Within r²SCAN+rVV10, initially bare Si0.5Ge0.5(100), with buckled dimers (p(2×2)), after adsorbing 1.6 F per nm² (surface unit cell of 1.23 nm²) (remark: from a provisional projection; one random arrangement of the alloy) is found to have an average ICOHP per intact back bond to Ge or Si prior to modification, for surface Si subsequently coordinated by 1 added F of -5.54 eV and a mean ICOHP of the unbroken Si–Ge and Si–Si backbonds after surface modification (surface Si bound to 1 of the added F atoms) of -5.23 eV.